## one Ti atom filling a single Mo vacancy 1.5 Å beneath the Si-terminated (110) facet of Mo3Si
RPBE on rescaled rev-vdW-DF2 geometries results
remark: the same calculation in rev-vdW-DF2 missed its lab check on pure metals
E_f(Ti_Mo) with respect to solid Ti and Mo: -0.71 eV
E_seg (vs. equivalent site 4.1 Å deep, negative when this site is preferred): 0.04 eV

## cubic Li2Ca in Fd-3m, cubic, relaxed using the r2SCAN functional
HSE06 + Boltzmann transport with a constant mean free path results
remark: not checked against measurements
orbital magnetoresistance with the field perpendicular to the current (three-axis average, field × mean free path = 100 T nm): 4.2 %
orbital magnetoresistance with the field perpendicular to the current (three-axis average, field × mean free path = 1000 T nm): 70 %
ordinary (orbital) longitudinal magnetoresistance averaged over three axes at a field–mean-free-path product of 100 T nm: 2.5 %
ordinary (orbital) longitudinal magnetoresistance averaged over three axes at a field–mean-free-path product of 1000 T nm: 36 %